DFT results

[r²SCAN] Er₄Pd₃Cu [Pmm2]: rigidity modulus = 29 GPa, Young's modulus = 78 GPa
[r²SCAN] TcAlGe [I4mm]: rigidity modulus = 150 GPa, Young's modulus = 356 GPa
[r²SCAN] MgSbF5 [P21/c]: rigidity modulus = 29 GPa, Young's modulus = 73 GPa
[r²SCAN] YNi₃ [R3̄m]: rigidity modulus = 60 GPa, Young's modulus = 157 GPa
[r2SCAN+rVV10] Hg₂GeSe₄ [I4̄]: rigidity modulus = 18 GPa, Young's modulus = 47 GPa
[r²SCAN] Sc₃GaO₆ [Ia3̄]: rigidity modulus = 82 GPa, Young's modulus = 216 GPa
[r2SCAN+rVV10] SbAs₃Te₆ [Cm]: rigidity modulus = 17 GPa, Young's modulus = 42 GPa
[r²SCAN] SrAgTeF [P4/nmm]: rigidity modulus = 23 GPa, Young's modulus = 60 GPa
[r²SCAN] SrZrSi₂O₇ [P2₁/c]: rigidity modulus = 54 GPa, Young's modulus = 139 GPa
[r²SCAN] Pd₃Pb₂P [Cmc2₁]: rigidity modulus = 33 GPa, Young's modulus = 90 GPa
[r²SCAN] La₂CoSn₄ [Amm2]: rigidity modulus = 36 GPa, Young's modulus = 90 GPa
[r²SCAN] TaRu₇ [P6̄m2]: rigidity modulus = 162 GPa, Young's modulus = 415 GPa